First-principles data

HSE06 gives the (010) surface of La2NiTiO6 [P21/c] (5.5 Å film) an IP of 5.83 eV.

PBEsol+DMFT predicts that the (11-20) surface of YFeGe2 [R-3m] (4.0 Å film) (remark: not the ground state) has a highest long-lived on-site d-electron moment in the paramagnetic (PM) phase of 2.126 μB and a largest instantaneous d-shell magnetic moment of 2.458 μB.

PET-OMAD-S (machine-learned potential) gives MgCd₄S₃TeSe [Pm] a G_Hill of 14.90 GPa, an E_Hill of 40.77 GPa, a max. Γ phonon freq. (computed cell) of 304.1 1/cm, a mixing energy relative to MgCd₄S₃Se₂ and MgCd₄S₃Te₂ in the R3m structure of 0.324 meV/atom, a Hill-averaged Poisson ratio of 0.368 and a polycrystalline longitudinal elastic wave velocity vl of 3.853 km s⁻¹.

HSE06 predicts that the V_{Te}⁰ defect in ordered BaSe₀.₅Te₀.₅ [P4/mmm] (32-atom simulation cell) (remark: doubtful) has a theoretical largest energy gap near the Fermi level of 2.105 eV.